Formula  Case  Method  Remark  0 K thermochemical threshold energy [eV]
ionizing electron–BH(OH)₂ collision in the gas phase that yields the BH(OH) cation, a neutral OH fragment and 2 free electrons  -  PBE0-D3(BJ)//ωB97X-D3(BJ)  not checked against measurements  13.29
dissociative electron ionisation of an isolated IrS₃ molecule giving neutral IrS₂, S⁺ and 2 outgoing electrons  -  PBE0-D3(BJ)//ωB97X-D3(BJ)  not checked against measurements  14.31
gas-phase ion-pair dissociation e⁻ + MoCl(CO) → Mo(CO)⁺ + Cl⁻ + e⁻  -  PBE0-D3(BJ)//ωB97X-D3(BJ)  not checked against measurements  7.70
gas-phase dissociative ionization e⁻ + MeSH → SMe⁺ + H + 2 e⁻  parent molecule: methanethiol  ωB97M-V//ωB97X-D3(BJ)  not checked against measurements  12.86
gas-phase dissociative electron attachment e⁻ + GeMe3(SiH3) → GeMe2(SiH3)⁻ + CH3  -  CCSD(T)//ωB97X-D3(BJ)  not checked against measurements  1.67
gas-phase dissociative ionization e⁻ + BH3(SMe2) → BH3 + Me2S⁺ + 2 e⁻  -  ωB97M-V//ωB97X-D3(BJ)  not checked against measurements  9.62
gas-phase ion-pair dissociation e⁻ + SnCl(NH₂)₃ → Sn(NH₂)₃⁺ + Cl⁻ + e⁻  -  PBE0-D3(BJ)//ωB97X-D3(BJ)  not checked against measurements; a structure keeps a stray imaginary mode  6.95
dissociative attachment process e + InCl(OH₂) → Cl⁻ + In(OH₂) in the gas phase  -  CCSD(T)//ωB97X-D3(BJ)  not checked against measurements  1.07
the gas-phase dissociative electron attachment e⁻ + NbI5 → NbI4 + I⁻  -  PBE0-D3(BJ)//ωB97X-D3(BJ)  not checked against measurements  -1.54
ionizing electron–AsO₂(OH) collision in the gas phase that yields the AsO₂ cation, a neutral OH fragment and 2 free electrons  -  r2SCAN-D4//ωB97X-D3(BJ)  not checked against measurements  13.84
gas-phase dissociative ionization e⁻ + TaCl4(NHtBu) → TaCl3(NHtBu) + Cl⁺ + 2 e⁻  -  r2SCAN-D4//ωB97X-D3(BJ)  not checked against measurements  16.90
dissociative attachment process e + CHI₃ → I⁻ + CHI₂ in the gas phase  -  PBE0-D3(BJ)//ωB97X-D3(BJ)  not checked against measurements  -1.12
gas-phase dissociative electron attachment e⁻ + Nb(NtBu)Br2 → NbBr2⁻ + NtBu  -  ωB97M-V//ωB97X-D3(BJ)  not checked against measurements; a ground state's spin is unsure  3.64
gas-phase dissociative ionization e⁻ + MoCpH → MoH + Cp⁺ + 2 e⁻  -  CCSD(T)//ωB97X-D3(BJ)  not checked against measurements; some of this molecule's thresholds have a large triples correction; a ground state's spin is unsure  11.63
gas-phase ion-pair formation e⁻ + RhCp(CO)(N2) → Rh(CO)(N2)⁺ + Cp⁻ + e⁻  -  ωB97M-V//ωB97X-D3(BJ)  not checked against measurements; far from the other functionals  8.80
dissociative attachment process e + AsF₂Cl → F⁻ + AsFCl in the gas phase  -  ωB97M-V//ωB97X-D3(BJ)  not checked against measurements  1.40